{"compound": "ScAsTe", "space_group": "P4/nmm", "system": "(100) surface, 5.8 Å film", "method": "DFT (r2SCAN)", "workfunction [eV]": 4.72}
{"compound": "RhIn2 (101)", "space_group": "I4/mcm", "system": "slab thickness = 6.4 Å", "method": "hybrid DFT (HSE06)", "workfunction [eV]": 4.41}
{"compound": "VRuCoGa (110)", "space_group": "P4mm", "system": "slab thickness = 4.2 Å", "method": "DFT (PBEsol)", "workfunction [eV]": 4.93}
{"compound": "Sr4Mg3Zn2 (110)", "space_group": "C2/m", "system": "slab thickness = 4.3 Å", "method": "hybrid DFT (HSE06)", "workfunction [eV]": 2.51}
{"compound": "LaPdAgSn2 (100)", "space_group": "P4/nmm", "system": "slab thickness = 4.6 Å", "method": "rMS-RPBEl", "workfunction [eV]": 3.95}
{"compound": "V4Pd5 (001)", "space_group": "I4/mmm", "system": "slab thickness = 7.4 Å", "method": "HISS", "workfunction [eV]": 4.29}
{"compound": "LaPtGa3 (100)", "space_group": "I4mm", "system": "slab thickness = 8.7 Å", "method": "HISS", "workfunction [eV]": 4.01}
{"compound": "K2Pd3Te4", "space_group": "Fmmm", "system": "(110) surface, 11.4 Å film", "method": "HISS", "workfunction [eV]": 4.50}
{"compound": "Ta4Mo (100)", "space_group": "I4/m", "system": "slab thickness = 7.3 Å", "method": "r2SCAN+D3(BJ)", "workfunction [eV]": 4.03}
{"compound": "Hf2CoNi6", "system": "thin film exposing the (001) face, thickness ≈ 12 Å, indices referred to the ordered cell, Pt substituted for the outermost Ni", "method": "TM", "remark": "doubtful", "workfunction [eV]": 5.29}
{"compound": "YRh2Ga2 (100)", "space_group": "P4/nmm", "system": "slab thickness = 4.2 Å", "method": "hybrid DFT (HSE06)", "workfunction [eV]": 4.06}
{"compound": "RuRh4Pt4", "system": "thin film exposing the (100) face, thickness ≈ 8 Å, indices referred to the ordered cell, Co substituted for the outermost Pt", "method": "DFT (PBEsol)", "workfunction [eV]": 4.54}